First-principles data

Q: What does DFT (r2SCAN) give for MgCoB [P4/nmm]?
A: The density of states N(E) averaged over approximately E$_F$ ± 0.2 eV is 0.210 states/eV per atom.

Q: What does DFT (PBEsol) give for Ta$_2$NbC$_3$(10$\bar{1}$0) [P$\bar{3}$m1] (5.4 Å thick)?
A: The work function is 4.31 eV.

Q: What does DD-RSH-CAM give for a substitutional Te impurity at the I site in Cu$_2$HgBr$_3$I [P1] (1 in every 5 substituted) (remark: doubtful)?
A: The calculated maximum gap around the Fermi energy is 1.370 eV and the calculated energy gap between occupied and unoccupied states is 1.370 eV.

Task: estimate the DFT (PBEsol) result for CsInBr$_2$(001) [C2/c] (16.7 Å thick).
Answer: nearest-neighbor distance averaged over all atoms 3.092 Å, separation of the film's two opposite outermost atomic planes 13.63 Å and minimum nearest-neighbour distance 2.879 Å

Q: What does SOGGA give for Cs$_2$SrMnBr$_6$(10$\bar{1}$0) [P$\bar{3}$m1] (6.7 Å thick)?
A: The electron affinity (EA) is 2.72 eV.

Q: What does DFT (r2SCAN) give for the neutral Sr vacancy in Sr$_2$Zn$_3$Ga$_5$ [P$\bar{4}$m2] (30-atom supercell)?
A: The density of states N(E) averaged over approximately E$_F$ ± 0.4 eV is 0.349 states/eV per atom.

Task: estimate the BEEF-vdW result for VSnSSe$_3$ [Pm].
Answer: net spin moment 0.14 Bohr magnetons per atom

Q: What does DD-RSH-CAM give for K$_2$OsO$_2$F$_4$ [C2/m]?
A: The calculated band-gap energy is 6.37 eV.

Task: estimate the PET-MAD-S 1.6 (machine-learned potential) result for zinc nitride fluoride (Zn$_2$NF) [Fddd].
Answer: atomic volume 11.0 Å^3/atom

Task: estimate the hybrid DFT (HSE06) result for RbInPo(110) [Cmcm] (8.9 Å thick) (remark: doubtful: it includes the strain energy of another functional's geometry).
Answer: γ$_{surf}$ 0.33 J m-2

Q: What does hybrid DFT (HSE06) give for a substitutional Sb impurity at the Ge site in Ba$_2$GeAs$_2$ [P2$_1$/c] (1 in every 8 substituted) (remark: doubtful: it includes the strain energy of another functional's geometry)?
A: The energy of substitution is 0.59 eV.

Task: estimate the PET-OMat-S (machine-learned potential) result for Ni$_3$PtSi$_4$ [Pm].
Answer: heat of formation -0.52 eV per atom